Calculated properties

Calculations on Ge1 Si1 Ta2 Ti2 (#99) (+2.25% shear strain between [110] and [001]) with GGA-PBEsol yield a wavenumber of the lowest-lying optical phonon at the Brillouin zone centre (negative if imaginary) of 83.12 cm-1.

Calculations on Cd1 Hf1 N2 (#122) with LAK (remark: doubtful: it includes the strain energy of another functional's geometry) yield an E_form of -1.01 eV/atom.

With GGA-PBEsol, we obtain for Cu1 Rh1 Ta2 (#123) a calculated bandgap energy of 0.00 eV.

Calculations on Ba2Sr2Ca4Si3Ge (I4mm) with DFT-LDA (remark: doubtful: the gap is so narrow that the bands may be crossed or inverted) yield a calculated bandgap energy of 0.04 eV.

Calculations on Ba1 C1 Cs1 F1 O3 (#187) (on the lattice of CsSrCO3F) with r²SCAN yield a calculated min. direct gap of 5.130 eV.

Calculations on Au1 Sb2 Sn1 (#65) with HSE yield an E_form of 0.02 eV/atom.

With PET-OMat-S (machine-learned potential), we obtain for Pd5 Sb1 Ti1 (#123) an E_form of -0.55 eV/atom.

With v2-sregTM, we obtain for Ir1 K1 S2 (#194) a calculated bandgap energy of 1.26 eV.